Calculated properties

[rev-vdW-DF2] Ti(CH3CH(CH3)O)(CH3C(CH3)O) adsorbed on N/Ti-terminated TiN(100) (remark: this method missed its lab check): formation energy ΔEf with respect to solid titanium and gaseous CH4, H2O and H2 = 1.62 eV
[r2SCAN+rVV10] Sc/Ta co-doped tetragonal ZrO2 (P42/nmc) with 12.5% Sc and 12.5% Ta on the cation sites, cell and ions relaxed to zero stress, single Zr24Sc4Ta4O64 SQS cell (remark: not checked against measurements): shortest lattice parameter of the pseudocubic cell = 5.062 angstrom, intermediate edge length of the pseudocubic cell = 5.069 angstrom, maximum pseudocubic lattice parameter = 5.197 angstrom